Calculated properties

We ran DFT-r2SCAN on SnAgPd<sub>6</sub> in P4/mmm, tetragonal and found that its B<sub>0</sub> is 162 GPa.
We ran DFT-r2SCAN on Mo<sub>3</sub>WNb in C2/m, monoclinic and found that its single-crystal elastic constant C46 is -3.2 GPa.
We ran DFT-r2SCAN on BiLaO<sub>2</sub>Se in P2<sub>1</sub>/m, monoclinic and found that its calculated change in the smallest direct energy gap per unit volumetric strain is -3.49 eV and its bulk modulus B is 77.3 GPa.
When Pt<sub>3</sub>Ni in C2/m, monoclinic is calculated with DFT-r2SCAN, the unscreened free-carrier plasma energy ħω_p is 6.11 eV, the smallest eigenvalue of the unscreened plasma frequency tensor is 4.46 eV, the quasi-static Q<sub>LSPR</sub> (−ε<sub>1</sub>/ε<sub>2</sub>) at 633 nm is 0.73, the solar absorptivity of the opaque material is 25 %, the visible light transmittance of a 10 nm film is 17 % and the bandwidth of hyperbolic dispersion is 0.00 eV.